* CsTh3S4 [R-3m]: r²SCAN formation energy from the elements -2.00 eV/atom